Calculated properties

1. CaMgIn2Cl6 (R-3, no. 148): r2SCAN+rVV10 shifted to the HSE06 gap index of refraction at 589 nm for light polarized perpendicular to the c-axis 2.00, nc(589 nm) 1.99
2. Li4MnTiO6 (C2, no. 5): r2SCAN+U shifted to the HSE06 gap refractive index along c* at a wavelength of 589 nm 2.09, refractive index along the b axis at 589 nm 2.23, a-axis refractive index at 589 nm 2.24
3. Ta3SeI3Br4 (P3m1, no. 156): r2SCAN+rVV10 shifted to the HSE06 gap index of refraction at 589 nm for light polarized perpendicular to the c-axis 2.72, nc(589 nm) 2.86
4. Ca2CdAs2 (Cmc2_1, no. 36): r2SCAN+rVV10 shifted to the HSE06 gap a-axis refractive index at 589 nm 3.62, refractive index along the b axis at 589 nm 3.90, nc(589 nm) 3.55
5. Ba4MnPu3O12 (Fmm2, no. 42): r2SCAN shifted to the HSE06 gap a-axis refractive index at 589 nm 2.46, refractive index along the b axis at 589 nm 2.28, nc(589 nm) 2.31
6. NiHfF6 (R-3, no. 148): r2SCAN+U shifted to the HSE06 gap index of refraction at 589 nm for light polarized perpendicular to the c-axis 1.50, nc(589 nm) 1.51
7. Na3IrO4 (Cmmm, no. 65): r2SCAN shifted to the HSE06 gap a-axis refractive index at 589 nm 2.03, refractive index along the b axis at 589 nm 2.78, nc(589 nm) 2.24
8. Cu2Mg3Si4O14 (C2/c, no. 15): r2SCAN shifted to the HSE06 gap refractive index along the b axis at 589 nm 1.95, index of refraction at 589 nm along a principal axis tilted 19° from a 1.99, principal index of refraction at λ = 589 nm with vibration direction 16° from c 2.13
9. Cs2Mg3Br8 (C2/m, no. 12): r2SCAN+rVV10 shifted to the HSE06 gap refractive index along the b axis at 589 nm 1.74, principal index of refraction at λ = 589 nm with vibration direction 6° from c 1.74, 589 nm index of refraction with vibration direction approximately normal to (100) 1.75
10. Na2PbUF8 (Pmmm): r2SCAN+U shifted to the HSE06 gap a-axis refractive index at 589 nm 1.60, refractive index along the b axis at 589 nm 1.57, nc(589 nm) 1.60
11. Li5PaSe5 (C2/m, no. 12): r2SCAN shifted to the HSE06 gap index of refraction at 589 nm along a principal axis tilted 26° from a 2.57, principal index of refraction at λ = 589 nm with vibration direction 46° from c 2.63, refractive index along the b axis at 589 nm 2.74
12. FeS2 (C2/m, no. 12): r2SCAN shifted to the HSE06 gap refractive index along the b axis at 589 nm 3.68, index of refraction at 589 nm along a principal axis tilted 39° from a 3.93, principal index of refraction at λ = 589 nm with vibration direction 47° from c 3.98; vs measured: FeS2 (Pa-3): refractive index 3.07
13. KPdPS4 (I4/mcm, no. 140): r2SCAN+rVV10 shifted to the HSE06 gap index of refraction at 589 nm for light polarized perpendicular to the c-axis 2.06, nc(589 nm) 2.68
14. KCuHF6 (P1, no. 1): r2SCAN shifted to the HSE06 gap refractive index at 589 nm in a direction 46° from the b axis 1.71, principal index of refraction at λ = 589 nm with vibration direction 48° from c 1.88, refractive index at 589 nm in a direction 48° from the b axis 1.92
15. YI3 (R-3): r2SCAN shifted to the HSE06 gap + SOC index of refraction at 589 nm for light polarized perpendicular to the c-axis 2.20, nc(589 nm) 2.16
16. C13H12N4O7 (P-1, no. 2): r2SCAN+rVV10 shifted to the HSE06 gap refractive index at 589 nm in a direction 43° from the b axis 1.50, principal index of refraction at λ = 589 nm with vibration direction 10° from c 2.06, index of refraction at 589 nm along a principal axis tilted 33° from a 2.27
17. TbHICl (R3m): r2SCAN+rVV10 shifted to the HSE06 gap index of refraction at 589 nm for light polarized perpendicular to the c-axis 2.28, nc(589 nm) 2.18
18. YTiSbO6 (P-31c, no. 163): r2SCAN shifted to the HSE06 gap index of refraction at 589 nm for light polarized perpendicular to the c-axis 2.08, nc(589 nm) 1.97
19. Gd2SiO5 (P2_1/c, no. 14): r2SCAN shifted to the HSE06 gap index of refraction at 589 nm along a principal axis tilted 21° from a 1.85, refractive index along the b axis at 589 nm 1.86, principal index of refraction at λ = 589 nm with vibration direction 39° from c 1.88; vs measured: refractive index 1.85
20. NaGdPo2 (R-3m, no. 166): r2SCAN+rVV10 shifted to the HSE06 gap index of refraction at 589 nm for light polarized perpendicular to the c-axis 3.71, nc(589 nm) 3.15
21. C14H12S6 (C2/c, no. 15): r2SCAN+rVV10 shifted to the HSE06 gap refractive index along the b axis at 589 nm 1.67, principal index of refraction at λ = 589 nm with vibration direction 49° from c 2.03, index of refraction at 589 nm along a principal axis tilted 19° from a 2.45
22. TlRhF4 (C2/c, no. 15): r2SCAN shifted to the HSE06 gap refractive index at 589 nm normal to the bc plane 1.96, nc(589 nm) 2.13, refractive index along the b axis at 589 nm 2.15
23. RbGdFeO3 (P2_1/m, no. 11): r2SCAN+U shifted to the HSE06 gap refractive index along c* at a wavelength of 589 nm 1.82, refractive index along the b axis at 589 nm 2.04, a-axis refractive index at 589 nm 2.05
24. Be2(BO3)Cl (R-3c, no. 167): r2SCAN shifted to the HSE06 gap index of refraction at 589 nm for light polarized perpendicular to the c-axis 1.58, nc(589 nm) 1.61